{"formula": "ordered Sc0.25Al0.75N", "sg": "Cm, #8", "xc": "LDA", "mean atomic volume [Å³ per atom]": 11.1}
{"formula": "WMoN", "sg": "Imma", "case": "(110) surface, 7.4 Å film", "xc": "PBE", "density of states N(E) averaged over approximately EF ± 0.2 eV [states/eV per atom]": 0.588}
{"formula": "Hf2Ti2NbN5", "sg": "Imm2, #44", "xc": "PBEsol", "ΔHf [eV per atom]": -1.74}
{"formula": "CuPt-ordered InSb0.5As0.5", "case": "(11-20) surface plane, 4.5 Å thick film", "xc": "RPBE", "remark": "doubtful: it includes the strain energy of another functional's geometry", "γ_surf [J/m²]": 0.24}
{"formula": "rock-salt cadmium(II) oxide", "case": "(001) surface plane, 14.1 Å thick film", "expt.": "bulk CdO (Fm-3m): optical gap 2.5 eV (direct)", "xc": "r2SCAN+D3(BJ)", "calculated band gap [eV]": 0.21}
{"formula": "Ca2GeO4", "sg": "P21/c", "case": "neutral Ge-on-Ca antisite (site 2 of 2), 28-atom cell, from the pure elements", "xc": "PBEsol", "E_f [eV]": 4.82}
{"formula": "ZnPt", "sg": "P2_13, #198", "case": "(001) surface plane, 9.7 Å thick film", "xc": "PBEsol", "density of states N(E) averaged over approximately EF ± 0.2 eV [states/eV per atom]": 0.378}
{"formula": "Hf2SnSiO8", "sg": "I-4m2, #119", "xc": "PBEsol", "isotropic shear modulus μ (Hill approximation) [GPa]": 68.58, "polycrystalline Young's modulus (Hill) [GPa]": 185.8, "Γ-point frequency of the computational cell's topmost phonon branch [cm⁻¹]": 943.0, "Poisson's ratio from the Hill-averaged bulk and shear moduli": 0.354, "aggregate compressional wave velocity VP [km s⁻¹]": 6.411, "transverse acoustic velocity vT in polycrystalline form [km s⁻¹]": 3.046}
{"formula": "CrNbO4", "sg": "I-4m2", "xc": "HSE06", "magnetic moment [μ_B/atom]": 0.50}
{"formula": "Mg3Al2Si3N8", "sg": "Pm", "xc": "LDA", "electron effective mass [m0]": 0.42}
{"formula": "Sc4AlN5", "sg": "C2/m", "case": "neutral Sc vacancy (site 1 of 2), 30-atom cell", "xc": "r2SCAN+rVV10", "remark": "doubtful: the moment doesn't fit the electron count, so bands are partly filled on this k-mesh", "total spin magnetic moment of the cell [μ_B]": 1.853, "max. atomic spin moment ms [μ_B]": 0.220}
{"formula": "LiCoAs", "sg": "P4/nmm, #129", "case": "(001) surface plane, 12.1 Å thick film", "xc": "PET-OMat-S (machine-learned potential)", "γ_surf [J/m²]": 0.29}
{"formula": "ordered Cs0.5Rb0.5Cl", "sg": "P-3m1, #164", "xc": "PW91", "calculated minimum direct energy gap [eV]": 5.077}
{"formula": "TaW", "sg": "Cmmm", "case": "(010) surface, 6.9 Å film", "xc": "PBE", "avg. NN distance rNN [Å]": 2.760, "distance between the top and bottom atomic planes of the slab [Å]": 4.661, "minimum atomic pair distance r_min [Å]": 2.723}
{"formula": "BiSbTe3", "sg": "R3m", "case": "sheet, 3 layers", "xc": "optB86b-vdW", "remark": "doubtful", "IP [eV]": 4.93}
{"formula": "indium zinc sulfide (ZnIn2S4)", "sg": "I-4, #82", "expt.": "ZnIn2S4 (phase not stated): band gap 2.59 eV", "xc": "TPSS", "calculated largest eigenvalue gap in the neighborhood of the Fermi level [eV]": 1.803, "calculated E_LUMO − E_HOMO [eV]": 1.803}